DFT results

[SevenNet-0+D3(BJ) (machine-learned potential)] kyanite (Al2SiO5) in #2, uniaxial strain ε = -1.5% along [001]: energy relative to the unstrained cell = 1.834 meV/atom, uniaxial stress, positive in tension = -4.178 GPa
[MEAM (force field)] rocksalt titanium(III) nitride in #225, +1.5% biaxial strain in (001), no Poisson relaxation: energy relative to the unstrained cell = 9.307 meV/atom, mean in-plane stress, positive in tension = 10.04 GPa
[PBEsol] HfTiN2 in P-6m2, -3% biaxial strain in the (10-10) plane (remark: doubtful): energy relative to the unstrained cell = 40.02 meV/atom
[CHGNet 0.3.0 (machine-learned potential)] tetragonal germanium(IV) oxide, (001) in-plane biaxial strain of +1%: energy relative to the unstrained cell = 1.745 meV/atom, mean in-plane stress, positive in tension = 2.500 GPa
[rSCAN] Ba2ScTaO6 in #123, uniaxial strain ε = +1.5% along [100]: energy relative to the unstrained cell = 2.526 meV/atom, uniaxial stress, positive in tension = 4.045 GPa
[PET-OMAD-S+D3(BJ) (machine-learned potential)] InGaS2 in #187, uniaxial strain ε = -0.75% along [1-100]: energy relative to the unstrained cell = 0.267 meV/atom, uniaxial stress, positive in tension = -0.538 GPa
[r2SCAN] BaSrAu10 in #191, uniaxial strain ε = +1.6% along [0001] (remark: doubtful: it includes the strain energy of another functional's geometry): energy relative to the unstrained cell = -2.717 meV/atom
[LDA] 2H-tungsten(IV) selenide in #194, (0001) in-plane biaxial strain of -2.4%: energy relative to the unstrained cell = 18.41 meV/atom, mean in-plane stress, positive in tension = -6.474 GPa
[PBEsol+U] CdZnSSe in #156, +2% biaxial strain in (0001), no Poisson relaxation: energy relative to the unstrained cell = 6.909 meV/atom, mean in-plane stress, positive in tension = 2.360 GPa
[LDA] InGaNAs in #160, (11-20) in-plane biaxial strain of +1% (remark: doubtful): energy relative to the unstrained cell = 1.202 meV/atom
[PBE] TaNbO5 in #26, (010) in-plane biaxial strain of +1.5%: energy relative to the unstrained cell = 1.005 meV/atom, mean in-plane stress, positive in tension = 0.806 GPa
[LDA] SnGe in #156, (0001) in-plane biaxial strain of +1%: energy relative to the unstrained cell = 1.921 meV/atom, mean in-plane stress, positive in tension = 1.097 GPa
[MEAM (force field)] MnCo in R-3m, +2% uniaxial strain along [11-20]: energy relative to the unstrained cell = 2.378 meV/atom, uniaxial stress, positive in tension = 3.225 GPa
[PET-OMAD-S (machine-learned potential)] CuZr in #8, (010) in-plane biaxial strain of -1%: energy relative to the unstrained cell = 1.310 meV/atom, mean in-plane stress, positive in tension = -1.289 GPa
[LDA] sodium orthothioborate (Na3BS3) in #15, +1.5% shear, axes [001] and [010]: energy relative to the unstrained cell = 0.151 meV/atom, shear stress = 0.169 GPa
[PET-MAD-S 1.6+D3(BJ) (machine-learned potential)] InAl3P4 in #160, (10-10) in-plane biaxial strain of +1.5%: energy relative to the unstrained cell = 4.740 meV/atom, mean in-plane stress, positive in tension = 2.275 GPa